First-principles data

According to r2SCAN+rVV10, WF6 adsorbed on an amorphous Si3N4 surface carrying 4.3 F and 4.3 NH per nm² (coverage 0.86 per nm², intact) (remark: not checked against measurements; one small patch, and a learned potential made the glass; the surface is metastable, as it has a lower form; at best metastable, as a reacted form is lower in r2SCAN+rVV10) has an adsorption energy (negative if bound) of -0.53 eV.
At the HSE06-D3//r2SCAN+rVV10 level, octafluorocyclobutane adsorbed on bare monoclinic HfO2(001) (coverage 0.95 per nm², intact) (remark: not checked against measurements; the surface is metastable, as it has a lower form; a bond of the surface opens) shows an adsorption energy (negative if bound) of -0.70 eV.
At the r2SCAN+rVV10//rev-vdW-DF2 level, the SiH3I–ScSi(010) adsorption system (scandium/silicon surface termination, Miller indices in the c < a < b setting) (remark: the same calculation in rev-vdW-DF2 missed its lab check; a pose with a barely broken bond is lower; some starts fell apart, so it may be short-lived) shows an adsorption energy (negative if bound) of -1.92 eV and a formation energy (against SiH4(g), HI(g) and H2(g)) of -2.62 eV.
According to rev-vdW-DF2//r2SCAN+rVV10, C2H6 adsorbed on fluorinated rutile SnO2(110), with 4.7 terminal F and 4.7 bridging F per nm² (coverage 0.78 per nm², intact) (remark: not checked against measurements; depends on the slab's thickness) has an adsorption energy (negative if bound) of -0.18 eV.
According to rev-vdW-DF2//r2SCAN+rVV10, CoCp(CO)2 adsorbed on α-cristobalite SiO2(101) with 4.9 F per nm² (coverage 0.61 per nm², intact) (remark: not checked against measurements) has an adsorption energy (negative if bound) of -0.48 eV.
At the RPBE//rev-vdW-DF2 level, CH3CH2CHCH2 adsorbed on Ir(100) (remark: the same calculation in rev-vdW-DF2 missed its lab check) shows an adsorption energy (negative if bound) of -0.60 eV and a formation energy (against CH4(g) and H2(g)) of 3.23 eV.
According to vdW-DF2, phenylamine adsorbed on an unpassivated nickel (100) surface (coverage 1.04 per nm², intact) (remark: the same calculation in r2SCAN+rVV10 missed its lab check) has an adsorption energy (negative if bound) of -0.96 eV.
According to optB88-vdW//rev-vdW-DF2, surface-bound Al(N(CH3)2)2F on Ni2Al3(10-11) with aluminum termination (remark: the same calculation in rev-vdW-DF2 missed its lab check) has an adsorption energy (negative if bound) of -3.44 eV and a formation energy (against Al(s), CH4(g), NH3(g), HF(g) and H2(g)) of -1.81 eV.
At the ωB97M-V//r2SCAN+rVV10 level, BMe3 adsorbed on bare monoclinic ZrO2(-111) (coverage 0.75 per nm², intact) (remark: not checked against measurements) shows an adsorption energy (negative if bound) of -1.47 eV.
According to r2SCAN+rVV10//rev-vdW-DF2, NH3 adsorbed on Ru(10-15) precovered with 1.8 (Cp) per nm² (1.69 nm² cell) (remark: the same calculation in rev-vdW-DF2 missed its lab check on clean surfaces) has an adsorption energy (negative if bound) of -1.15 eV.
According to r2SCAN+rVV10//rev-vdW-DF2, F adatom on Si-terminated tetragonal WSi2(112) at an F precoverage of 16.9 nm⁻² (1.24 nm² cell) (remark: the same calculation in rev-vdW-DF2 missed its lab check on clean surfaces; the surface itself rearranges; the layer rearranges into a lower form than its reference; the layer has a lower arrangement that the search missed; may include a further rebuilding of the surface) has an adsorption energy (negative if bound) of -4.66 eV and a change in adsorption energy from the clean surface (positive if weaker) of 0.95 eV.
According to ωB97M-V//r2SCAN+rVV10, NO adsorbed on GaN(0001), with NH2 on three in four of the top Ga atoms and NH3 on the rest (coverage 0.95 per nm², intact) (remark: not checked against measurements; the slab has an unscreened polarization field) has an adsorption energy (negative if bound) of -0.10 eV.
According to r2SCAN+rVV10//rev-vdW-DF2, CO2 adsorbate on RuSi(110) in the CsCl structure, terminated by both Ru and Si, carrying 12.3 preadsorbed O per nm² (0.97 nm² cell) (remark: the same calculation in rev-vdW-DF2 missed its lab check on clean surfaces; the surface itself rearranges; the layer has a lower arrangement that the search missed; the search may have missed a lower arrangement of the layer; may include a further rebuilding of the surface) has an adsorption energy (negative if bound) of -0.30 eV and a change in adsorption energy from the clean surface (positive if weaker) of -0.07 eV.
According to rev-vdW-DF2, SiHCl3 on Ni-terminated δ-Ni2Si(100) (b < a < c setting) with 2.9 CH2CHCH2 nm⁻² preadsorbed (1.05 nm² cell) (remark: this method missed its lab check on clean surfaces; the layer rearranges into a higher form than its reference, and a lower one may exist; a pose with a barely broken bond is lower; an adsorbed state may be short-lived) has an adsorption energy (negative if bound) of -0.67 eV.
According to RPBE-D3//r2SCAN+rVV10, SiH2(NEt2)2 adsorbed on a free monolayer of WS2 (coverage 0.72 per nm², intact) (remark: not checked against measurements) has an adsorption energy (negative if bound) of -0.79 eV.
At the ωB97M-V//r2SCAN+rVV10 level, HfCp(NMe2)3 adsorbed on Si(100)-(2×1), with one NH2 and one H on each dimer, and every NH2 on the same side of the row (coverage 0.85 per nm², intact) (remark: not checked against measurements) shows an adsorption energy (negative if bound) of -0.87 eV.
According to HSE06-D3//r2SCAN+rVV10, O2 adsorbed on hydroxylated tetragonal SrTiO3(001), SrO-terminated, with 3.3 OH bridging two Sr and 3.3 lattice OH per nm² (coverage 0.83 per nm², intact) (remark: not checked against measurements; the real surface's reconstruction is left out; the surface is metastable, as it has a lower form) has an adsorption energy (negative if bound) of -0.16 eV.
At the RPBE//rev-vdW-DF2 level, SiH2Cl2 adsorbed on Cl-precovered (8.7 nm⁻²) Si-terminated NiSi2(111) (1.15 nm² cell) (remark: the same calculation in rev-vdW-DF2 missed its lab check on clean surfaces; the surface itself rearranges) shows an adsorption energy (negative if bound) of 0.15 eV and a change in adsorption energy from the clean surface (positive if weaker) of -0.04 eV.
At the RPBE//rev-vdW-DF2 level, Co(CO)4/CoSi2(111) (Si termination, CH3 precoverage 5.4 nm⁻²) (1.12 nm² cell) (remark: the same calculation in rev-vdW-DF2 missed its lab check on clean surfaces; the surface itself rearranges) shows an adsorption energy (negative if bound) of -0.22 eV and a change in adsorption energy from the clean surface (positive if weaker) of 0.36 eV.
At the HSE06-D3//r2SCAN+rVV10 level, Pt(MeCp)Me3 adsorbed on Ge(100)-(2×1), with one OH and one H on each dimer, and every OH on the same side of the row (coverage 0.78 per nm², intact) (remark: not checked against measurements) shows an adsorption energy (negative if bound) of -0.74 eV.
At the HSE06-D3//r2SCAN+rVV10 level, InMe3 adsorbed on fluorinated hexagonal La2O3(0001), with 15.0 F per nm² (coverage 0.83 per nm², intact) (remark: not checked against measurements; one of several forms of this termination; the surface is metastable, as it has a lower form) shows an adsorption energy (negative if bound) of -1.13 eV.
According to RPBE//rev-vdW-DF2, Rh(CH2CHCH2)(CO)2 adsorbed on Rh(211) precovered with 1.9 CH2CHCH2 per nm² (1.07 nm² cell) (remark: the same calculation in rev-vdW-DF2 missed its lab check on clean surfaces; the layer rearranges into a higher form than its reference, and a lower one may exist) has an adsorption energy (negative if bound) of -0.94 eV and a change in adsorption energy from the clean surface (positive if weaker) of 1.36 eV.
According to rev-vdW-DF2, CHCOH on the mixed aluminum/ruthenium-terminated RuAl (110) surface (remark: this method missed its lab check) has an adsorption energy (negative if bound) of -3.42 eV and a formation energy (against CH4(g), H2O(g) and H2(g)) of 2.08 eV.
At the rev-vdW-DF2 level, HCOOH on Mo(321) with 7.2 preadsorbed Cl atoms per nm² (1.11 nm² cell) (remark: this method missed its lab check on clean surfaces; the layer rearranges into a higher form than its reference, and a lower one may exist) shows an adsorption energy (negative if bound) of -1.04 eV and a change in adsorption energy from the clean surface (positive if weaker) of 0.72 eV.